Simulation summary

When Hf15SiO32 (space group No. 1) is calculated with r²SCAN shifted to the HSE06 gap, the refractive index in the long-wavelength limit is 2.05, the electronic part of the relative permittivity (ε_el) is 4.20, the n(589 nm) is 2.08, the birefringence in the long-wavelength limit is 0.059, the birefringence Δn at 589 nm is 0.064 and the Abbe number is 50.
We ran r²SCAN on CaLa2MgIr (space group No. 123) and found that its average interband ε₂ between 800 and 2500 nm is 31.
When Ca4LaO(BO3)3 (LaCOB) (space group No. 8) is calculated with r²SCAN shifted to the HSE06 gap, the absorption threshold for vertical transitions at α = 1 μm⁻¹ is 6.77 eV, the calculated absorption onset energy minus bandgap is 0.71 eV, the absorption threshold for vertical transitions at α = 10 μm⁻¹ is 7.12 eV, the α_direct at λ = 589 nm is 0.00 per μm and the theoretical maximum power conversion efficiency of a 0.5 μm thick solar cell from direct absorption is 0.0 %.
We ran r²SCAN+U on FeVAsO6 (space group No. 102) and found that its K_0 is 239 GPa.
We ran HSE on CaCuF6 (space group No. 12) and found that its calculated min. direct gap is 1.99 eV.
When YMgCuGa (space group F-43m) is calculated with r²SCAN, the electron occupation of the 4d subshell per yttrium atom is 2.6, the DOS-weighted average of E − E_F over occupied Y 4d states is -2.38 eV, the electron occupation of the 3d subshell per copper atom is 9.8, the DOS-weighted average of E − E_F over occupied Cu 3d states is -3.07 eV, the electron occupation of the 4s subshell per gallium atom is 1.3 and the DOS-weighted average of E − E_F over occupied Ga 4s states is -6.61 eV.
We ran r²SCAN on TiPd5Ge (space group P4/mmm) and found that its atomic volume is 15.4 Å^3/atom.
We ran HSE on AuTeSe (space group P2/c) and found that its calculated energy band gap is 0.00 eV.